Computed values

tetragonal BeHg$_{3}$Te$_{4}$ (space group I-42m, tetragonal) by DFT (r2SCAN) -> theoretical lowest direct band-gap energy E$_{dir}$ 0.403 eV
monoclinic La$_{3}$Tl$_{3}$S$_{3}$TeSe$_{2}$ (space group Cm, monoclinic), +3.6% shear strain between [100] and [010] by hybrid DFT (HSE06) -> theoretical lowest direct band-gap energy E$_{dir}$ 2.520 eV, total energy per atom referenced to zero strain 2.970 meV per atom, shear stress 0.823 GPa
hexagonal Ba$_{3}$Sr$_{3}$As$_{4}$P$_{2}$ (space group P-62m, hexagonal) by mTASK -> theoretical lowest direct band-gap energy E$_{dir}$ 1.652 eV
orthorhombic AlB$_{2}$N$_{3}$ (space group Imm2, orthorhombic) by GW (G0W0@r2SCAN) -> theoretical lowest direct band-gap energy E$_{dir}$ 4.997 eV
Rb2LiAlF6 (space group P-3m1), -3% biaxial strain in the (11-20) plane, other dimensions held by DFT (r2SCAN) -> theoretical lowest direct band-gap energy E$_{dir}$ 8.565 eV
In3Ga3P5As (space group P3m1) by hybrid DFT (HSE06) -> theoretical lowest direct band-gap energy E$_{dir}$ 1.094 eV
orthorhombic BeZn$_{2}$Te$_{3}$ (space group Imm2, orthorhombic) by DFT (r2SCAN) -> theoretical lowest direct band-gap energy E$_{dir}$ 2.414 eV
orthorhombic Ag$_{2}$TeO$_{4}$ (space group Fddd, orthorhombic) by DFT (PBEsol) (remark: doubtful: the gap is so narrow that the bands may be crossed or inverted) -> theoretical lowest direct band-gap energy E$_{dir}$ 0.037 eV
monoclinic HgPb$_{2}$I$_{4}$ (space group C2/m, monoclinic) by hybrid DFT (HSE06) -> theoretical lowest direct band-gap energy E$_{dir}$ 2.683 eV, hole eff. mass (directional harmonic avg.) 0.838 m0
trigonal BSe (space group P-3m1, trigonal) by DSH -> theoretical lowest direct band-gap energy E$_{dir}$ 4.365 eV
cubic double perovskite Sr$_{2}$AlTaO$_{6}$ by hybrid DFT (HSE06) -> theoretical lowest direct band-gap energy E$_{dir}$ 5.274 eV
orthorhombic SnS (space group Pnma, orthorhombic), at 1.5 GPa by hybrid DFT (HSE06) -> theoretical lowest direct band-gap energy E$_{dir}$ 1.430 eV [measured: SnS (orthorhombic, Pnma) at ambient pressure: smallest direct gap 1.3 eV]
monoclinic Cu$_{4}$Mg$_{2}$SiGeS$_{8}$ (space group Pm, monoclinic) by DFT (PBEsol) -> theoretical lowest direct band-gap energy E$_{dir}$ 1.120 eV
MgHgZnCdTe4 (space group Cm), -2% biaxial strain in the (010) plane by DFT (r2SCAN) -> theoretical lowest direct band-gap energy E$_{dir}$ 1.004 eV
Mg3ZnO4 (space group Pmmm), -1.2% biaxial strain in the (001) plane by TASK -> theoretical lowest direct band-gap energy E$_{dir}$ 5.645 eV
tetragonal RbKLi$_{2}$S$_{2}$ (space group P4mm, tetragonal) by DFT (PBEsol) -> theoretical lowest direct band-gap energy E$_{dir}$ 3.010 eV